First-principles data

With HSE, we obtain for Ga2Ba3O6 (space group I4/mmm, No. 139) a computed least direct gap of 2.94 eV and a computed band gap with spin-orbit coupling of 2.42 eV. With HSE, we obtain for RbBiGeS4 (space group P21/c) a computed least direct gap of 2.90 eV and a computed band gap with spin-orbit coupling of 2.31 eV. In the lab, RbBiGeS4 (monoclinic) shows a band gap of 2.23 eV. With r²SCAN+rVV10, we obtain for sulfur in an interstitial position in GeAsTe2 (space group P4/mmm, No. 123) (remark: for that concentration alone, with the framework broken) a binding energy of one added S atom of -0.77 eV. With HSE, we obtain for NbSmNaKO5 (space group P4/nmm, No. 129) (remark: 4f levels left out) a computed least direct gap of 4.96 eV. With r²SCAN, we obtain for the (100) surface of NiNb48Si15 (space group P1, No. 1) (non-spin-polarized) a surface energy of 2.54 J/m2. With r²SCAN, we obtain for Mg2Sc6O (space group Fm-3m, No. 225) a shear modulus of 44 GPa and a Young's modulus of 108 GPa. Calculations on M-TaDyO4 with r²SCAN yield an elongation of the equilibrium shape of 1.17, a flatness of the equilibrium shape of 1.37, a share of the equilibrium shape on its main form of face of 32 %, a mean surface energy of the equilibrium shape of 1.12 J/m², a formation energy of a 5 nm particle of -3.464 eV per atom and a sphericity of the equilibrium shape of 0.905. With r²SCAN, we obtain for ZrNi3Si2 (space group C2/m) a density of 6.90 g/cm³, an energy above competing phases of -2 meV/atom, a cohesive energy of 5.59 eV/atom and a states at Fermi level of 0.51 per eV per atom. Calculations on alpha-MoHg2O4 (space group C2/c, No. 15) with r²SCAN+D4 yield an exfoliation energy of 36.87 meV/Å². With G0W0 from r²SCAN (with r²SCAN's spin-orbit coupling added), we obtain for SnRbF3 (space group R-3, No. 148) a computed least direct gap by G0W0 with spin-orbit coupling of 6.99 eV and a computed excess of the least direct gap over the band gap by G0W0 with spin-orbit coupling of 0.31 eV. Calculations on chalcopyrite CdGeAs2 with r²SCAN+rVV10 yield a density of 5.58 g/cm³, an energy above competing phases of -15 meV/atom and a cohesive energy of 3.01 eV/atom. In experiments on it, the density is 5.6 g/cm³ (crystalline state). Calculations on a neutral Si vacancy in Si2BP (space group I-42d) with r²SCAN yield a change of the net moment by a vacancy of 0.00 μB.